Simulation summary

According to DD-PBE0, F on O's site in amorphous Ga-Zn oxide (Ga:Zn = 1:5) (at an O site originally bonded to Zn at 1.82 Å, Zn at 2.05 Å, Zn at 2.12 Å, Zn at 2.18 Å) (remark: a learned potential made the glass; not checked against measurements; one site in one model) has an energy change on filling the oxygen vacancy from ½F2 (charge 0 before and +1 after, Fermi level at the conduction band edge, negative if favourable) of -3.89 eV.
At the LAK on r²SCAN geometries level, an O atom (of a hydroxyl; neighbours Ga at 1.86 Å (which has 4 O), In at 2.32 Å (4 O); H at 0.989 Å; 0.99 Å from the defect) at interstitial H (charge -1; as a hydroxyl; nearest metals Ga at 2.4 Å, In at 2.6 Å, Ga at 2.7 Å, Ga at 2.9 Å and Ga at 2.9 Å) in amorphous In-Ga oxide (In:Ga = 1:5) (remark: such values missed their lab check; a learned potential made the glass; metals trap two of the electrons, and in HSE06 such forms are almost never as stable as charge +1) shows a ¹⁷O C_Q of 6.11 MHz and a quadrupolar asymmetry of 0.77.
According to HISS, a vacancy of O in θ-Al2O3 (C2/m) (on the O site with 3 Al neighbours at a mean 1.79 Å, net spin 1 μB at charge +1 and 0 μB at charge 0, in a metastable form at charge +1) (remark: one charge is never the lowest (negative U); such values missed their lab check) has a vertical emission energy for radiative capture of an electron by the defect in charge state +1 of 2.68 eV, an E_opt (vertical), electron photoionization to the conduction band from charge 0 of 5.98 eV, a vertical emission energy for radiative hole capture at charge state 0 of 1.85 eV and a vertical photoionization energy for hole emission from charge state +1 of 5.15 eV.
According to r²SCAN+rVV10, CF2 on pristine β-Mo2N-type tetragonal W2N(001) (non-dissociative adsorption, θ = 0.68 nm⁻²) (remark: the surface is metastable, as it has a lower form; at best metastable, as a reacted form is lower in r2SCAN+rVV10) has a shortest bond length between an C atom of the adsorbate and an W atom of the surface of 2.03 angstrom and a largest C-F bond length change upon adsorption of 0.028 angstrom.
At the ωB97M-V//ωB97X-D3(BJ) level, the gas-phase dissociation TaO(OH)(OtBu)2 → TaO(OtBu)2 + OH (remark: not checked against measurements) shows a bond cleavage energy at 0 K of 5.50 eV.
At the r²SCAN level, Si on Y's site in cubic Y2O3 (Ia-3) (on the Y site with 6 O neighbours at a mean 2.28 Å, net spin 0 μB at charge -1 and 1 μB at charge -2, in a metastable form at charge -1) (remark: it has rearranged away from the named sites; this method missed its lab check) shows a transition level ε(-2/-1) measured from the VBM of 4.01 eV and a transition level ε(-2/-1) measured down from the CBM of 0.66 eV.
According to B3LYP-D4/C-PCM, IM2 in aqueous acid hydrolysis (H3O⁺) of the Si–N bond of the silicon nitride model cluster Si(NHSiH3)(OH)2–NHSiH3 (3 further explicit waters, etchant at 1 mol/L, associative path; at this point: adduct) has a Si–N distance to the leaving group of 2.027 angstrom.
According to RPBE on rescaled r²SCAN geometries, a free-standing 0.85 nm diameter [001] nanowire of ditantalum silicide (#140) (18 atoms per unit cell, composition Ta12Si6, T = 300 K, transport along the wire axis) (remark: not checked against measurements; functionals differ widely on its moments) has a G_ball of 2.78 G₀, a conductance per unit cross-section in the ballistic limit of 0.371 ×10¹⁵ S/m², a ballistic conductance per unit area relative to bulk of 0.747, a (σ/τ)/(σ/τ)_bulk at equal constant τ of 0.370 and a ratio of majority-spin to total ballistic conductance of 35 %.